First-principles data

formula & space group & theory & unscreened plasma frequency [eV] & rms band velocity at the Fermi level [×10⁵ m/s] & resistivity–mean free path product (ρλ) [×10⁻¹⁶ Ω m²] & ħω_p,min [eV] & highest plasma frequency ωp in any direction [eV] & best-axis ρλ [×10⁻¹⁶ Ω m²] \\
\hline
Ga₂InNi₅ & I4/mmm & DFT-r2SCAN & 4.97 & 4.60 & 9.84 & 4.56 & 5.71 & 8.06 \\
GaRh₅Y₂Zn₂ & P4/mbm & DFT-r2SCAN & 3.92 & 4.19 & 14.4 & 3.12 & 5.15 & 8.21 \\
Mn₂Sb₃Te & Pm & DFT-r2SCAN & 2.61 & 4.05 & 32.7 & 1.86 & 3.41 & 21.2 \\
Ni₃P₂Y & C2/m & DFT-r2SCAN & 3.20 & 2.77 & 15.0 & 2.74 & 3.58 & 13.1 \\